r2SCAN with spin-orbit coupling gives Fe3Be2Si3 in P4/mmm, no. 123 an Eg (r2SCAN+SOC) of 0.00 eV.
r2SCAN with spin-orbit coupling gives NaLiPbSnBi6 in R3m, no. 160 an Eg (r2SCAN+SOC) of 0.00 eV.